Calculated properties

At the PBE level, the (110) surface of HfTiN2 in P4/mmm (6.6 Å film) shows a specific surface energy of 1.36 J/m².

According to PW91, PtPdGeSi(010) in Pmc21 (18.3-Å-thick slab) (remark: doubtful: it includes the strain energy of another functional's geometry) has a specific surface energy of 1.39 J/m².

At the r²SCAN level, a (111)-oriented surface of vacancy-ordered double perovskite rubidium hexachloropalladate(IV) in Fm-3m (17.1-Å-thick slab) shows a specific surface energy of 0.10 J/m².

According to SCAN, the (11-20) surface of MgZnSSe in P3m1 (4.1 Å film) (remark: doubtful: it includes the strain energy of another functional's geometry) has a specific surface energy of 0.45 J/m².

At the PET-MAD-S 1.6 (machine-learned potential) level, rock-salt barium monotelluride(110) (22.6-Å-thick slab) shows a specific surface energy of 0.58 J/m².

At the PBEsol level, the (11-20) surface of InAlCTe in R3m (5.8 Å film) shows a specific surface energy of 0.87 J/m².

According to PBE, Hf2CN(010) in Pmmn (6.9-Å-thick slab) has a specific surface energy of 1.64 J/m².

At the PBEsol level, ordered PtGe0.5Si0.5(010) in P21/m (7.3-Å-thick slab) shows a specific surface energy of 1.51 J/m².

According to PBE, a (001)-oriented surface of sanmartinite (zinc tungsten oxide) (4.9-Å-thick slab) (remark: doubtful: it includes the strain energy of another functional's geometry) has a specific surface energy of 0.53 J/m².

At the MS2 level, wurtzite cadmium(II) telluride(10-10) in P63mc (7.9-Å-thick slab) (remark: doubtful: it includes the strain energy of another functional's geometry) shows a specific surface energy of 0.23 J/m².

According to r²SCAN, rutile hafnium dioxide(100) (12.0-Å-thick slab) has a specific surface energy of 1.54 J/m².

According to RPBE, TeS3(111) in Im-3m (9.6-Å-thick slab) (remark: doubtful: it includes the strain energy of another functional's geometry) has a specific surface energy of -0.44 J/m².

According to PET-MAD-S 1.6 (machine-learned potential), Cd3SeTe2(010) in Imm2 (20.6-Å-thick slab) has a specific surface energy of 0.28 J/m².

At the PBE+D3 level, Ge7C(010) in Cm (9.5-Å-thick slab) (remark: doubtful: it includes the strain energy of another functional's geometry) shows a specific surface energy of 0.91 J/m².

According to PBE, Pt3Se2Te4(010) in Cm (7.9-Å-thick slab) has a specific surface energy of 0.69 J/m².

At the optB88-vdW level, the (111) surface of Pd in Fm-3m (11.4 Å film) (remark: doubtful: it includes the strain energy of another functional's geometry) shows a specific surface energy of 1.59 J/m². When Pd (fcc, Fm-3m) is measured, the mean surface energy is 2.1 J/m².

According to LDA, ordered Cd0.5Zn0.5Se(11-20) in P3m1 (6.1-Å-thick slab) has a specific surface energy of 0.42 J/m².

According to PBE, LaZn2InAs(100) in P4/nmm (7.1-Å-thick slab) has a specific surface energy of 0.59 J/m².

At the PBE level, the (100) surface of InGa2P2As in Imm2 (6.1 Å film) shows a specific surface energy of 0.63 J/m².

According to PET-MAD-S 1.6 (machine-learned potential), delta-zinc dichloride(100) (12.8-Å-thick slab) has a specific surface energy of 0.34 J/m².

According to MACE-MPA-0+D3(BJ) (machine-learned potential), Cd2AsCl(11-20) in P3m1 (9.0-Å-thick slab) has a specific surface energy of 0.25 J/m².

According to MACE-MPA-0+D3(BJ) (machine-learned potential), ordered Ga0.2Al0.8As(100) in I-4 (13.5-Å-thick slab) has a specific surface energy of 1.35 J/m².

According to PBE, the (11-20) surface of MgCdZnO3 in P3m1 (10.1 Å film) has a specific surface energy of 0.79 J/m².

At the PBEsol level, L21 FeCo2Ge(110) (8.1-Å-thick slab) (remark: doubtful: it includes the strain energy of another functional's geometry) shows a specific surface energy of 1.94 J/m².